binary-encounter-Bethe (BEB) theory on Hartree-Fock orbitals with an ωB97M-V threshold predicts that gaseous La(NH2)(NMe2)2 (name: amidobis(dimethylamido)lanthanum) (remark: not checked against measurements) has a total electron impact ionisation cross-section at 50 eV of 22.9 Å², a total electron impact ionisation cross-section at 70 eV of 24.2 Å², a total electron impact ionisation cross-section at 100 eV of 23.6 Å², a total electron impact ionisation cross-section at 200 eV of 18.7 Å², a total electron impact ionisation cross-section at 500 eV of 10.9 Å² and a total electron impact ionisation cross-section at 1000 eV of 6.61 Å².